Simulation summary

[PBEsol on rescaled r2SCAN geometries (VASP)] gallium(III) phosphide in F-43m, Bi substituting for P at the (110) antiphase boundary, after in-plane sliding from the ideal configuration, defect charge 0, with respect to the same defect in the bulk (remark: not checked against measurements; the reference site may not be converged): segregation energy at a site with 1 phosphorus and 3 gallium neighbours, 1.0 Å from the fault centre = -0.205 eV, site energy at 2.9 Å from the fault center with 4 Ga neighbors = 0.107 eV
[PBEsol on rescaled r2SCAN geometries (VASP)] SiC in P63mc, C on Si's site at the quadruple Shockley stacking fault (4,4) on (0001), 4H polytype, Zhdanov numbers counted towards the Si face, charge 0, relative to its cubic site in the bulk (remark: not checked against measurements): E_site (hexagonal stacking, 0.9 Å from the fault midplane toward the anion face) = 0.042 eV, relative energy of the site with local cubic stacking 1.6 Å from the fault midplane on the cation-face side = -0.014 eV
[PBEsol on rescaled r2SCAN geometries (VASP)] aluminum in Fm-3m, ruthenium on an aluminum site at a coherent twin boundary (CTB) on (111), relative to the bulk site (remark: not checked against measurements; the reference site may not be converged): E_site at d = 0.0 Å from the fault center (hexagonal layer) = 0.021 eV, segregation energy in a cubic-stacked layer 2.3 Å from the fault centre = 0.203 eV, segregation energy in a cubic-stacked layer 4.6 Å from the fault centre = -0.014 eV
[PBEsol on rescaled r2SCAN geometries (VASP)] silicon in Fd-3m, Pd interstitial at the (111) coherent twin boundary, net charge 0, measured from its minimum-energy position in the bulk (remark: not checked against measurements): site energy at 1.1 Å from the fault center with 6 Si neighbors = 0.009 eV
[PBEsol on rescaled r2SCAN geometries (VASP)] ruthenium metal in Fm-3m, substitutional Ag on the Ru site at the (111) intrinsic stacking fault, relative to the bulk site (remark: not checked against measurements; the reference site may not be converged): E_site at d = 1.1 Å from the fault center (hexagonal layer) = 0.585 eV, segregation energy in a cubic-stacked layer 3.2 Å from the fault centre = 0.117 eV, segregation energy in a cubic-stacked layer 5.4 Å from the fault centre = -0.081 eV
[PBEsol] copper in Fm-3m, Sn solute atom at the (111) surface, unreconstructed stepped (332) slab, type-B close-packed step edge with a triangular microfacet, terraces 11.7 Å across, 7.6 Å of step per Sn impurity, with Sn on an outermost-layer Cu site at the centre of the terrace taken as zero (remark: not checked against measurements; sensitive to the k-mesh): site energy E_site of an impurity substituting for a host Cu atom in the step-edge row = -0.24 eV, substitutional site energy at a surface-layer Cu position at the step bottom = 0.83 eV, energy of the adatom site at the step, with the extra Cu atom at its bulk chemical potential = 0.11 eV, relative energy of the adatom-on-terrace configuration (additional Cu atom taken at the bulk energy per atom) = 0.82 eV
[PBEsol on rescaled r2SCAN geometries (VASP)] germanium in Fd-3m, zirconium on a germanium site at a coherent twin boundary (CTB) on (111), q = 0, with respect to the same defect in the bulk (remark: not checked against measurements; a lower structure may be missing): E_site at d = 1.2 Å from the fault center (hexagonal layer) = 0.146 eV, segregation energy in a cubic-stacked layer 2.1 Å from the fault centre = -0.492 eV
[HSE06 on r2SCAN geometries (VASP)] gallium(III) arsenide in F-43m, bismuth on an arsenic site at a coherent twin boundary (CTB) on (111), rotation twin, q = 0, ΔE = E(defect at twin) − E(defect in bulk) (remark: not checked against measurements): E_site at d = 1.2 Å from the fault center (cation-face side, hexagonal layer) = -0.026 eV, E_site (cubic stacking, 2.1 Å from the fault midplane toward the anion face) = -0.006 eV
[PBEsol on rescaled r2SCAN geometries (VASP)] indium(III) phosphide in F-43m, thallium on an indium site at a coherent twin boundary (CTB) on (111), rotation twin, q = 0, ΔE = E(defect at twin) − E(defect in bulk) (remark: not checked against measurements): E_site (hexagonal stacking, 1.3 Å from the fault midplane toward the anion face) = 0.000 eV, relative energy of the site with local cubic stacking 2.1 Å from the fault midplane on the cation-face side = 0.009 eV
[PBEsol on rescaled r2SCAN geometries (VASP)] C in Fd-3m, Hf on C's site at the intrinsic stacking fault on (111), charge 0, relative to its site in the bulk (remark: not checked against measurements): E_site at d = 0.3 Å from the fault center (hexagonal layer) = -0.975 eV, E_site at d = 1.8 Å from the fault center (hexagonal layer) = -0.111 eV
[r2SCAN (VASP)] scandium trialuminide in Pm-3m, Pd substituting for Al at the (111) antiphase boundary, shift vector (1/2)[1-10], taking its bulk site as zero (remark: not checked against measurements): segregation energy at a site with 8 aluminum and 4 scandium neighbours, 1.1 Å from the fault centre = 0.230 eV, segregation energy at a site with 9 aluminum and 3 scandium neighbours, 1.1 Å from the fault centre = 0.099 eV, segregation energy at a site with 4 scandium and 8 aluminum neighbours, 3.5 Å from the fault centre = 0.256 eV, segregation energy at a site with 4 scandium and 8 aluminum neighbours, 10.6 Å from the fault centre = 0.000 eV
[HSE06 on r2SCAN geometries (VASP)] gallium antimonide in F-43m, interstitial Cu at the (110) antiphase boundary, net charge +1, measured from its minimum-energy position in the bulk (remark: not checked against measurements): segregation energy at a site with 3 gallium and 3 antimony neighbours, 2.2 Å from the fault centre = -0.071 eV